DFT results

BeS₂Zn, (010)-oriented slab, t_film ≈ 12 Å, surface ∥ parent {10-10}_hex
functional: DFT (PBEsol)
CBM depth below vacuum: 2.98 eV

TlOCl (thallium oxychloride), sulfur-for-chlorine substitution in a sheet, 1 out of 8
functional: HSEsol
remark: doubtful
CBM depth below vacuum: 6.37 eV

CdMgTe₅Zn₃, (010)-oriented slab, about 9 Å thick, orientation given in the ordered crystal's axes, with selenium in place of the outermost tellurium
functional: DFT-LDA
CBM depth below vacuum: 3.92 eV

Rb2ZrCl4Br2 in C2/m, (010) surface, 3.6 Å film
functional: optPBE-vdW
CBM depth below vacuum: 3.59 eV

(010) Mg₃O₆W surface in P2₁/c, no. 14, 10.6 Å slab
functional: LAK
CBM depth below vacuum: 2.67 eV

AlSiP3 in Pnma, (100) surface, 5.9 Å film
functional: PBEsol+D3(BJ)
remark: doubtful: the cells may differ in a second way, such as a distortion that only some of them made, so their differences needn't come from the stated change
CBM depth below vacuum: 4.10 eV

(010) Ge₂N₄Si surface in P2₁/m, no. 11, 6.0 Å slab
functional: SCAN
CBM depth below vacuum: 4.78 eV

(112̄0) AcCuO₆Te surface in P312, no. 149, 5.2 Å slab
functional: DFT (PBEsol)
CBM depth below vacuum: 5.57 eV